Calculated properties

Calculations on the band of the Si-Cl stretch of Cl bonded to Si (one mode per cell) at the reacting site after the step SiH2Cl2(g) → SiH2Cl* + Cl* (at neighbouring atoms of two dimers in one row (bare Ge and bare Ge)) on Si(001)-(2×1) slab with the remaining surface sites passivated by hydrogen (computational cell 2.4 nm² in area) with DFT-PBEsol (remark: not checked against measurements; the product may have lower forms) yield an IIR per cell (E ⊥ surface) of 20 km/mol.

With DFT-PBEsol, we obtain for the band of the umbrella of CH3 bonded to C (one mode per cell) at the reacting site after the step O-H* + Si(nPr)Cl3 → O-Si(nPr)Cl2* + HCl on α-cristobalite SiO2(101) slab bearing 4.9 single silanols (≡Si-OH) per square nanometer of surface (computational cell 1.6 nm² in area) (remark: not checked against measurements; the product may have lower forms) an IIR per cell (E ⊥ surface) of 1.8 km/mol.

With DFT-PBEsol, we obtain for the band of the symmetric C-H stretch of CH3 bonded to Si (3 modes per cell) at the reacting site after the step O-H* + SiMe3(NMe2) → O-SiMe3* + HNMe2 on hydroxylated monoclinic HfO2(001) (bridging OH density 7.6 nm⁻²) (computational cell 1.1 nm² in area) (remark: not checked against measurements; the product may have lower forms; rough, from few k-points) a sum of the two in-plane components of the infrared intensity per cell of 10 km/mol.

With DFT-PBEsol, we obtain for the band of the umbrella of CH3 bonded to C (one mode per cell) at the reacting site after the step N-H* + Si(nPr)Cl3 → N-Si(nPr)Cl2* + HCl on β-Si3N4(0001) with 6.0 NH2 and 6.0 NH per nm² (1.5 nm² cell) (remark: not checked against measurements; the product may have lower forms; rough, from few k-points) a sum of the two in-plane components of the infrared intensity per cell of 1.3 km/mol.